With HSE06, we obtain for Li2Sr6Cr2ON8 [P-1, no. 2] a calculated band gap Eg of 2.8 eV.

Calculations on KNa2Cu3Te3 [P4/nmm, no. 129] with r2SCAN+rVV10 yield a ρ_calc of 5.17 g/cm^3, a ΔE vs. competing phases of 62 meV atom⁻¹ and a cohesive energy (E_coh) of 3.14 eV per atom.

With optB86b-vdW, we obtain for SbTeI [Pnma, no. 62] a magnetic moment per atom of 0.0 Bohr magnetons per atom.

Calculations on Co3O2(BO3) [Pbam, no. 55] with r2SCAN+rVV10 yield a magnetic moment per atom of 0.3 Bohr magnetons per atom.